Computed values

## amorphous 5:1:3 indium-gallium-zinc oxide, O atom (bonded to 2 In and 1 Ga; 3.27 Å from the defect) at an O vacancy (charge 0; the missing O was bonded to 3 In and 1 Zn; nearest metals In at 1.7 Å, In at 1.8 Å, In at 2.7 Å, Zn at 2.7 Å and In at 3.6 Å)
r2SCAN results
remark: such values missed their lab check; a learned potential made the glass
¹⁷O QCC (C_Q): 3.54 MHz
ηQ: 0.44

## LuZn2 [#74], r2SCAN-optimized geometry with lattice parameters a < b < c
r²SCAN+SOC results
average Fermi velocity: 6.35 ×10⁵ m/s